Computed values

DFT (r2SCAN) gives an O atom (bonded to 2 In, 1 Ga and 1 Zn at 1.93 to 2.22 Å) in InGaZnO₄ in a low-density amorphous state at 5.24 g/cm³ (defect-free, quenched sample 5) (remark: such values missed their lab check; a learned potential made the glass) a NQCC C_Q for ¹⁷O of 2.89 MHz and an asymmetry parameter η of the electric field gradient tensor of 0.88.